DFT results

| formula | case | method | remark | per-cell infrared absorption intensity for light polarized normal to the surface [km/mol] |
|---|---|---|---|---|
| pristine Mo(110) slab | band of the symmetric Mo-N stretch of NH2 bonded to two Mo (one mode per cell) at the reacting site before the step NH2* → NH* + H* (earlier: NH2 is adsorbed alone), 1.1 nm² supercell | DFT-PBEsol | not checked against measurements | 0.5 |
| hydroxylated α-cristobalite SiO₂(101) (single silanols, 4.9 OH/nm²) | band of the Si-O stretch of OH bonded to Si (mixed with the symmetric N-C stretch of CH3 bonded to N; the higher in wavenumber of 2 such; 2 modes per cell) at the reacting site after the step O-H* + Mo(NMe2)4 → O-Mo(NMe2)3* + HNMe2, 1.6 nm² supercell | rev-vdW-DF2 | not checked against measurements; the product may have lower forms | 120 |